First-principles data

We ran DFT (r2SCAN) on the (100) surface of BaMgCu (P4/nmm) (4.3 Å film) and found that its surface energy is 0.63 J/m².